DFT results

| compound | space group | system | functional | remark | result |
|---|---|---|---|---|---|
| a-GaZnO (Ga:Zn = 1:5) | - | O atom (bonded to 1 Ga and 3 Zn; 3.79 Å from the defect) at an O vacancy (charge +2; the missing O was bonded to 4 Zn; nearest metals Zn at 1.9 Å, Zn at 2.0 Å, Zn at 2.3 Å, Zn at 2.4 Å and Ga at 2.9 Å) | DFT-r2SCAN | such values missed their lab check; a learned potential made the glass | quadrupole coupling C_Q of ¹⁷O -2.69 MHz; field-gradient asymmetry η 0.46 |
| baddeleyite-type HfO₂ | - | silicon–silicon complex (Si_Hf–Si_Hf), charge +1, spin 1/2, about C1 symmetry, nucleus: O with 3 Hf at 2.06 to 2.18 Å, 2.56 Å from the atom with the most spin | r2SCAN on HSE06 geometries | - | quadrupole coupling eQVzz/h of ¹⁷O -1.09 MHz; net spin on the atom (in its Voronoi cell) 0.016 electrons |
| amorphous In-Ga oxide (In:Ga = 1:1) | - | O atom (bonded to 1 In and 3 Ga; 3.27 Å from the defect) at an O vacancy with one H 3.4 Å away (charge -1; as H on metal; the missing O was bonded to 3 In and 1 Ga; the metals nearest to the vacant site are In at 1.5 Å, In at 2.0 Å, Ga at 2.2 Å, In at 3.3 Å and Ga at 3.6 Å) | LAK on r2SCAN geometries | such values missed their lab check; a learned potential made the glass; metals trap two of the electrons, and in HSE06 such forms are almost never as stable as charge +1 | quadrupole coupling C_Q of ¹⁷O 3.26 MHz |
| interstitial oxygen near the interface between Al₂O₃ and Ge(001) | - | 0.6 Å into the Ge from interface 2, the lower (001) face of Ge against Al2O3, bonded to 2 Ge at charge 0, bonded to 1 Al + 2 Ge at charge -2 | DFT-r2SCAN | one site in one model; shallow levels aren't counted | stable charge across the gap of Ge 0.00 e |
| Zn migration along the Σ5 (210)[001] symmetric tilt grain boundary in fcc Ir | - | - | DFT-PBEsol | the same calculation in r2SCAN missed its lab check | activation energy including any defect formation (along [001]) 2.42 eV; activation energy including any defect formation (along [1-20]) 3.18 eV; activation energy in the easiest direction minus the bulk's -2.02 eV; activation energy in the easiest direction minus the bulk's, plus the segregation energy -2.25 eV |
| beta-CSi | - | boron–boron complex (B_C–B_C), 3C polytype, charge -1, spin 1/2, about C2v symmetry, nucleus: Si with 2 C at 1.88 Å and 2 B at 1.96 to 1.97 Å, 1.96 Å from the atom with the most spin | DD-PBE0 on HSE06 geometries | the isotropic part lacks core polarization | isotropic ²⁹Si hyperfine coupling a 22.6 MHz; axial ²⁹Si hyperfine coupling b (A∥ = a + 2b) -25.1 MHz |
| amorphous Si₂N₂O with NH₂, OH and NH surface densities of 1.7, 3.4 and 3.4 nm⁻², respectively | - | etch step (*N)(*O)2Si(NH2) + H2O(g) → (*O)2Si(NH2)(OH) + *NH (H2O breaking the Si-N back bond), Si center, neighbors before reaction O (1.63 Å), O (1.64 Å), N (1.71 Å) and N (1.72 Å), scission of the 1.72 Å bond, 1.18 nm² cell | transition-state theory on HSE06-D3(BJ)//r2SCAN+rVV10 | r2SCAN+rVV10 missed its lab check on barriers; a higher saddle may lie on the way; its edge-sharing tetrahedra may be unusually reactive; one patch of a glass that a learned potential made; one site of one small amorphous model; the surface is metastable, as it has a lower form | log10 of the rate of crossing the barrier in s⁻¹ (from the gas at 1 Torr, per free site, 250 °C) -6.2; log10 of the rate of crossing the barrier in s⁻¹ (from the gas at 1 Torr, per free site, 600 °C) -3.0; log10 of the rate constant of crossing the barrier in s⁻¹ (from the adsorbed state, 25 °C) -14.6; log10 of the rate constant of crossing the barrier in s⁻¹ (from the adsorbed state, 250 °C) -3.0; log10 of the rate constant of crossing the barrier in s⁻¹ (from the adsorbed state, 600 °C) 3.2 |
| RP-phase Sr₄Ti₃O₁₀ with 4 Ba_Sr per 2 f.u. | - | lowest arrangement found, stress-free, space group Fmm2, the ideal Ruddlesden-Popper cell's axes a ≤ b, single domain at 0 K and fixed strain | r2SCAN+rVV10 with PBEsol's Born charges and ε∞ | this method missed its lab check; functionals disagree on whether it's polar; seems to include a switch that may be irreversible; the cell is polar, so this may be a frozen ferroelectric's response | permittivity between fields of ±1 MV/cm (along b) 202; polarization induced by 1 MV/cm (along b, in the stiffer sense) 8.12 μC/cm²; energy density stored at 1 MV/cm (along b, in the stiffer sense) 3.40 J/cm³; polarization induced by 1 MV/cm (along b, in the softer sense) 27.46 μC/cm²; energy density stored at 1 MV/cm (along b, in the softer sense) 3.55 J/cm³ |
| Fe₂O₃ bulk phase | R-3c | etch reaction 1/2 Fe2O3(s) + 3 HCOOH(g) → Fe(HCOO)3(g) + 1.5 H2O(g) | RPBE//r2SCAN+rVV10 | only r2SCAN+rVV10 has a lab check's verdict; the last uptake includes an O atom's return to its site | overall reaction energy per atom removed 0.45 eV |
| a-InZnO (In:Zn = 1:2) | - | In atom (bonded to 5 O and 1 H; to 6 O without the defect; 2.08 Å from the defect) at an O vacancy holding one H (charge +1; as H on metal; the missing O was bonded to 2 In and 2 Zn; nearest metals Zn at 2.0 Å, In at 2.1 Å, Zn at 2.1 Å, In at 2.5 Å and Zn at 2.9 Å) | HSE06 on r2SCAN geometries | such values missed their lab check, which had only other elements; a learned potential made the glass | quadrupole coupling C_Q of ¹¹⁵In 155 MHz |
| gaseous ScCl3(PMe3) | - | name: trichloro(trimethylphosphine)scandium | PBE0-D3(BJ)//ωB97X-D3(BJ) | not checked against measurements | vertical ionization energy 9.78 eV; adiabatic ionization energy 8.71 eV; vertical electron affinity 0.15 eV; adiabatic electron affinity 0.74 eV; anion vertical detachment energy 1.31 eV |
| dissociation of adsorbed SiF₂I₂ into adsorbed SiF₂I and I on the Co/Si-terminated CoSi₂(110) surface | - | - | harmonic transition-state theory on optB88-vdW//rev-vdW-DF2 | the same calculation in rev-vdW-DF2 missed its lab check on barriers | log10 of the forward rate constant in s⁻¹ (200 °C) 10.8; log10 of the forward rate constant in s⁻¹ (300 °C) 11.1; log10 of the forward rate constant in s⁻¹ (400 °C) 11.3; log10 of the backward rate constant in s⁻¹ (300 °C, per site at unit coverages) -1.3; log10 of the reaction probability per collision from the gas (300 °C) 0.0 |
| bare Pnma-NiSi(010) (shortest cell edge along b) | - | Co atom (bonded to 4 C and Co) of intact adsorbed dicobalt hexacarbonyl tert-butylacetylene, surface coverage 0.44 nm⁻² | r2SCAN on r2SCAN+rVV10 geometries | the thin slab distorts; the surface is metastable, as it has a lower form; partly dissociated, with a bond stretched by over 18%; a bond of the surface opens | Bader charge of Co (ground state) 0.53 e; Bader charge of Co (with the core hole, counting its charge) 0.37 e; adsorbate's gain of Bader electrons with the core hole (which overstates the charge transfer) 0.88 |
| amorphous In-Ga-Zn oxide (In:Ga:Zn = 1:1:2) | - | O atom (bonded to 1 In, 1 Ga and 2 Zn; 2.68 Å from the defect) at an O vacancy (charge +2; the missing O was bonded to 1 In, 1 Ga and 1 Zn; nearest metals In at 2.2 Å, Ga at 2.3 Å, Zn at 2.4 Å, Zn at 3.2 Å and Zn at 3.3 Å) | HSE06 on r2SCAN geometries | such values missed their lab check; a learned potential made the glass | quadrupole coupling C_Q of ¹⁷O -2.60 MHz |
| Si(100)-(2×1), with one H on each dimer atom | - | reaction Si-H* + Y(MeCp)3 → Si-Y(MeCp)2* + MeCpH (ligand exchange on a hydrogen-ended surface), 1.18 nm² cell | HSE06-D3(BJ)//r2SCAN+rVV10 | its k-points omit Γ, so the gap may be too wide | calculated gap of the thin slab with its surface states (before the step) 2.12 eV; highest occupied level of the slab (before the step, relative to vacuum) -5.50 eV; lowest unoccupied level of the slab (before the step, relative to vacuum) -3.38 eV; calculated gap of the thin slab with its surface states (at the transition state) 2.10 eV; calculated gap of the thin slab with its surface states (after the step, with any gaseous product gone) 2.10 eV; highest occupied level of the slab (after the step, with any gaseous product gone, relative to vacuum) -4.57 eV |
| melt-quenched amorphous InGaZnO₄ (quench rate 270 K/ps) | - | O atom (neighbours Zn at 1.94 Å (which has 4 O), Zn at 2.05 Å (4 O), In at 2.07 Å (5 O), Zn at 2.13 Å (4 O); 1.94 Å from the defect) at an O vacancy (charge +2; the missing O was bonded to 1 In, 1 Ga and 1 Zn; nearest metals Zn at 1.9 Å, In at 2.2 Å, Zn at 2.5 Å, Ga at 3.1 Å and Zn at 3.4 Å) | HSE06 on r2SCAN geometries | such values missed their lab check; a learned potential made the glass; includes a lasting rearrangement of the glass; the sign means little, as η is near 1 | quadrupole coupling C_Q of ¹⁷O 3.23 MHz; field-gradient asymmetry η 0.94 |